Computed values

| crystal | space group | method | result |
|---|---|---|---|
| triclinic Hg<sub>3</sub>Cd<sub>8</sub>TaSe<sub>12</sub> | P1, No. 1 | r2SCAN+rVV10 | bulk modulus 51 GPa |
| tetragonal Hf<sub>2</sub>CuGe<sub>2</sub> | P4/mbm, No. 127 | r²SCAN | net magnetic moment μ 0.00 μB/atom |
| cubic Ti<sub>3</sub>GaO | Pm-3m, No. 221 | r²SCAN | bulk modulus 144 GPa |
| (0001)-oriented trigonal AgSb<sub>4</sub>Se<sub>7</sub> surface | P-3m1, No. 164 | r2SCAN+rVV10 | surface energy γ 0.16 J/m^2 |